DFT results

| Compound | Symmetry | Theory | Result |
|---|---|---|---|
| monoclinic Mo₂Ba₃O₈ | C2/c | r2SCAN | volume 17 Å³/atom |
| orthorhombic Sn₈CoLa₄ (0 0 1) surface | Pmm2 | r2SCAN | surface energy 0.9 J/m2 |